DFT results

| Formula | Symmetry | System | Theory | Remark | Result |
|---|---|---|---|---|---|
| Mg₃La₂Pd₂ | - | slab cut parallel to the (100) plane, about 14 Å thick (on the ordered crystal's own axes) | DFT (r2SCAN) | - | work function 2.93 eV |
| Mg2SiO4 | P-3m1 | Mn substituting for Mg (site 1 of 2), 1 in 12 | DFT (r2SCAN) | - | lattice constant a 5.969 Å; lattice constant c 4.775 Å; mean distance from the doped site to its 6 nearest neighbours 2.259 Å; change in volume per atom 0.988 % |
| CsPbSe₃ | P-1 | - | HSEsol | doubtful | hole mass (harmonic mean over directions) 0.595 m_e |
| TlHfS₂Cl | P2₁/m | - | MS1 | - | calculated band gap 1.73 eV |
| Tl₂TiO₃ | Pnma | (100) facet, 12.6 Å film | N12-SX | doubtful: the cells may differ in a second way, such as a distortion that only some of them made, so their differences needn't come from the stated change | calculated band gap 3.39 eV |
| Cd4HgTe5 | Cm | (010) surface, 9.2 Å film | hybrid DFT (HSE06) | - | surface energy 0.21 J/m² |
| IrGa₂ | P-62m | neutral point defect V_Ga (12-fold site), 27-atom cell, Ga-rich | r²SCAN+SOC | doubtful: it includes the strain energy of another functional's geometry | formation energy 1.14 eV |
| TiAgCuAl₉ | P4mm | point defect Sn_Al (next to 8 Al, 2 Cu and 2 Ti), 1 in 36 | TM | doubtful: it includes the strain energy of another functional's geometry | substitution energy 1.25 eV |